First-principles data

α-Sn (space group Fd-3m) by PET-OMAD-S (machine-learned potential) => incompressibility 42 GPa [measured: bulk modulus = 42.6 GPa (α (diamond cubic))]